DFT results

formula; case; theory; result
gas-phase Cp protonolysis CpTa(CO)4 + CH₃OH → Ta(CH₃O)(CO)₄ + CpH; -; ωB97X-D3(BJ); "Ta-O distance (new bond in the first product) 1.90 Å; Ta-O Mayer bond order (new bond in the first product) 1.12; Hirshfeld charge on the Ta in the first product 0.37 e; H-C distance (new bond in the second product) 1.11 Å; H-C Mayer bond order (new bond in the second product) 0.92"
second reaction intermediate of aqueous-phase cleavage of TaO(OH)₂-OTaO(OH)₂, a Ta₂O₅ cluster model, at the Ta-O bond by the F⁻ anion; "6 further explicit waters, etchant at 1 mol/L, a path on which the metal first binds the new group; at this point: with the bond whole and a new group other than water on the metal"; B3LYP-D4/C-PCM; "Ta-O distance (bond to the leaving group) 2.279 Å; Ta-F distance (new bond) 2.016 Å; angle between the new bond and the bond to the leaving group 81 degrees"
intermediate species in the vapor-phase ligand exchange of Ta(CH₃O)₅ with Al(CH₃)₃ producing Ta(CH₃O)₄(CH₃) and Al(CH₃O)(CH₃)₂; singlet, with both the old and the new bonds; ωB97X-D3(BJ); "Ta-O distance (bond that the reaction breaks) 2.12 Å; Ta-O Mayer bond order (bond that the reaction breaks) 0.52; Al-C distance (bond that the reaction breaks) 2.08 Å; Al-C Mayer bond order (bond that the reaction breaks) 0.70; Ta-C distance (bond that the reaction forms) 2.50 Å; Ta-C Mayer bond order (bond that the reaction forms) 0.46"